First-principles data

| Formula | Symmetry | Theory | Remark | Result |
|---|---|---|---|---|
| CdRhCl₆ | R-3, No. 148 | MS0 | doubtful: it includes the strain energy of another functional's geometry | E_form -0.70 eV atom⁻¹ |
| CoPTe | P213 | rSCAN | - | calculated band gap Eg 0.64 eV |
| PtNi7 | P-6m2 | DFT (LDA) | - | incompressibility 256 GPa |
| VTaCSe₂ | P3m1, No. 156 | DFT (LDA) | - | electronic DOS in a window of about ±0.2 eV centered on the Fermi energy 0.234 states/eV per atom |